Calculated properties

According to DFT-PBEsol, monoclinic Cu$_2$GeS$_3$ (-0.8% uniaxial strain along [001]) has an atomic volume of 17.9 Å³/atom. At the DFT-PBEsol level, orthorhombic Ga1 Se2 Y3 (space group Immm) (+2% biaxial strain in the (001) plane) shows an atomic volume of 24.2 Å³/atom. At the CHGNet 0.3.0 (machine-learned potential) level, monoclinic Ag2 Au1 (space group C2/m) shows an atomic volume of 18.0 Å³/atom. According to r²SCAN+D3(BJ), trigonal Ga3 Ge2 O14 Sb1 Sr3 (space group P321) has an atomic volume of 13.4 Å³/atom. At the r²SCAN+rVV10 level, AgNi4Sn (space group F-43m) shows an atomic volume of 12.9 Å³/atom. At the DFT-PBEsol level, cubic Mg1 S4 Zn3 (space group P$\bar{4}$3m) (-3% biaxial strain in the (001) plane) shows an atomic volume of 19.5 Å³/atom. At the PET-OMAD-S (machine-learned potential) level, hexagonal Au2 Cd1 Sc1 Si2 (space group P$\bar{6}$m2) shows an atomic volume of 17.6 Å³/atom. At the DFT-r2SCAN level, trigonal Ba1 Ca2 O2 Sr1 Te2 (space group P3m1) (+3.6% biaxial strain in the (0001) plane) shows an atomic volume of 30.6 Å³/atom. According to r²SCAN+D4, tetragonal Cu2 O2 Sr1 (space group I4$_1$/amd) (+2% uniaxial strain along [001]) has an atomic volume of 14.4 Å³/atom. At the PET-OMat-S (machine-learned potential) level, BeZn3S4 (space group R3m) shows an atomic volume of 18.8 Å³/atom. According to r²SCAN+SOC, orthorhombic Au2 Cu1 Nb3 Zn6 (space group Cmmm) (-3.6% uniaxial strain along [010]) has an atomic volume of 15.2 Å³/atom. At the PET-MAD-S 1.6 (machine-learned potential) level, monoclinic Ge1 Si4 Sn3 (space group P2) shows an atomic volume of 25.6 Å³/atom.